Calculated properties

Cu3Co (space group Pm-3m, No. 221)
functional: DFT (LDA)
average DOS within approximately ±0.4 eV of the Fermi level: 1.315 states/eV per atom
near-EF spin polarization: -66.98 %
maximum atom-resolved spin moment: 1.228 μB

CoRu3Pd4Si4 (space group I-42m, No. 121)
functional: DFT-PBEsol
average DOS within approximately ±0.4 eV of the Fermi level: 0.901 states/eV per atom
near-EF spin polarization: -7.08 %
G_Hill: 39.28 GPa
E_Hill: 110.7 GPa
ω_max(Γ) of the simulation cell: 423.6 cm^-1
maximum atom-resolved spin moment: 0.358 μB

Ba2Sr2ZnCd (space group Amm2)
functional: AM05
average DOS within approximately ±0.4 eV of the Fermi level: 0.961 states/eV per atom

Ba2AuCuAs2 (space group Amm2, No. 38)
functional: DFT (LDA)
average DOS within approximately ±0.4 eV of the Fermi level: 0.160 states/eV per atom

Ti2Ni2Pd (space group C2/m, No. 12)
functional: AM05
average DOS within approximately ±0.4 eV of the Fermi level: 0.903 states/eV per atom

Ru4AlGe3 (space group Im-3m)
functional: LAK
average DOS within approximately ±0.4 eV of the Fermi level: 0.266 states/eV per atom
E_mix (ref. RuAl and RuGe, both Pm-3m): -32.68 meV per atom

Cd3Hg3S2Se4 (space group P-3m1, No. 164), at the lattice parameters of Cd3Sn3S2Se4
functional: vdW-DF-cx
average DOS within approximately ±0.4 eV of the Fermi level: 0.389 states/eV per atom

Nb5VC6 (space group P-3m1, No. 164)
functional: r2SCAN-L
average DOS within approximately ±0.4 eV of the Fermi level: 0.421 states/eV per atom

Hf2ZrCN2 (space group Fmmm, No. 69)
functional: r2SCAN+SOC
average DOS within approximately ±0.4 eV of the Fermi level: 0.223 states/eV per atom

LaY2Al9 (space group R-3m, No. 166)
functional: M06-SX
average DOS within approximately ±0.4 eV of the Fermi level: 0.364 states/eV per atom

HfMoSn2S8 (space group C2/m, No. 12)
functional: TM
average DOS within approximately ±0.4 eV of the Fermi level: 0.450 states/eV per atom

AgMg4Zn (space group Cmmm, No. 65)
functional: DFT-HSE06
average DOS within approximately ±0.4 eV of the Fermi level: 0.289 states/eV per atom
ω_max(Γ) of the simulation cell: 242.0 cm^-1